According to r2SCAN+rVV10, palladium disulfide (C2/m) has an effective electron mass in the b direction of 0.34 m_e, a me* at 5° from c of 0.36 m_e and an electron effective mass m* along a direction tilted 5° from the reciprocal axis a* of 1.6 m_e.